In3Ga2P2Sb3 (C2) (-1.6% biaxial strain in the (010) plane) was studied in GW (G0W0@HSE06), where its theoretical E_gap equals 1.03 eV.

Within HSE, rhombohedral LiNbSe3 (R3c, No. 161) is found to have a theoretical E_gap of 1.24 eV.

Within r²SCAN, monoclinic Ti2N2O (C2/m, No. 12) (on the lattice of Hf2N2O) is found to have a theoretical E_gap of 1.65 eV.

LuPb (Cmcm) was studied in GGA-PBEsol, where its average volume per atom equals 26.7 A^3/atom.

B5P2AsSb2 (R3m) was studied in GGA-PBEsol (remark: without LO-TO splitting), where its top zone-centre optical mode equals 781 cm-1.

Within GGA-PBEsol, SrMg4S5 (C2/m) is found to have a formation energy per atom of -1.59 eV per atom.

Within GGA-PBEsol, cubic Nb3Ru (Pm-3n, No. 223) is found to have a G_Hill of 78.14 GPa, an isotropic Young's modulus in the Voigt–Reuss–Hill (VRH) scheme of 210.2 GPa, a single-crystal elastic constant C11 of 394.4 GPa, a single-crystal elastic constant C12 of 142.0 GPa, a single-crystal elastic constant C44 of 56.10 GPa and a highest Γ-point phonon frequency of the simulation cell of 304.9 cm-1.

hexagonal Si2CGe (P6_3mc, No. 186) (-2.25% biaxial strain in the (0001) plane) was studied in r²SCAN, where its a-axis lattice constant equals 3.382 angstrom, its c lattice constant equals 11.87 angstrom, its crystal density equals 3.979 g cm⁻³, its nearest-neighbor distance averaged over all atoms equals 2.025 angstrom, its minimum first-shell distance around Si equals 1.913 angstrom and its longest Si bond length in the first coordination shell equals 2.026 angstrom.

CaZnHf2O6 (Imm2) was studied in r2SCAN+D3(BJ)-ATM, where its mean clamped-ion dielectric constant equals 4.320 and its polarization-averaged long-wavelength refractive index equals 2.078.

Within vdW-DF2, monoclinic Cd2SSe (Cm, No. 8) is found to have an average volume per atom of 30.1 A^3/atom.

CdI2-type VI2 (P-3m1) was studied in HSE06+D3, where its a-axis lattice constant equals 4.101 angstrom, its c lattice constant equals 6.873 angstrom, its crystal density equals 5.054 g cm⁻³, its nearest-neighbor distance averaged over all atoms equals 2.852 angstrom, its minimum first-shell distance around V equals 2.852 angstrom and its longest V bond length in the first coordination shell equals 2.852 angstrom. In experiments on it, a = 4.058, c = 6.753 Å (CdI2 type) and the density is 5 g/cm³ (273 K).

Within SCAN+rVV10, BaCaN12 (Pm) is found to have a formation energy per atom of -0.27 eV per atom.

Within MACE-MPA-0 (machine-learned potential), A15 Ta3Au is found to have a lowest optical phonon frequency at Γ (imaginary shown as negative) of 52.94 cm-1.

orthorhombic SbSeBr (Cmc2_1, No. 36) was studied in BEEF-vdW, where its average volume per atom equals 33.4 A^3/atom.

trigonal TiNbNi2Zn2 (P-3m1, No. 164) was studied in HSE, where its mean density of states in a window of roughly ±0.2 eV centred on EF equals 0.359 states/eV per atom, its G_Hill equals 69.74 GPa, its isotropic Young's modulus in the Voigt–Reuss–Hill (VRH) scheme equals 182.6 GPa, its single-crystal elastic constant C11 equals 271.2 GPa, its single-crystal elastic constant C12 equals 116.0 GPa and its single-crystal elastic constant C13 equals 86.33 GPa.

Within GGA-PBEsol, Ca6TiS8 (Fm-3m) is found to have a theoretical E_gap of 1.38 eV.